gaseous Co(CH3NC(CH2)NCH3)(Me-amd), Me-amd: N,N'-dimethylacetamidinate; ωB97M-V//ωB97X-D3(BJ) (remark: the singlet is spin-contaminated, so the true gap may be twice this; a ground state's spin is unsure); energy of the singlet relative to the quintet 23.2 kJ/mol